DFT results

Crystal & Space group & System & Theory & Result \\
\hline
orthorhombic In$_{3}$Ga$_{5}$Sb$_{5}$As$_{3}$ & Pmm2 & biaxially strained by +1% in the (100) plane & PBEsol & volume 28.8 Å³/atom \\
orthorhombic Fe$_{3}$Ni$_{5}$ & Cmmm & - & SevenNet-l3i5 (machine-learned potential) & lowest optical phonon at the zone centre (negative if imaginary) 115.0 cm⁻¹ \\
orthorhombic Hf$_{2}$NbAl & Cmcm & - & PBEsol+DMFT & largest lasting moment of a d shell in the paramagnet 0.164 μB; largest instantaneous moment of a d shell 1.736 μB; mass enhancement of the quasiparticles 1.067 \\
orthorhombic Au$_{6}$ZnGa & Fmmm & - & PBEsol & volume 16.4 Å³/atom \\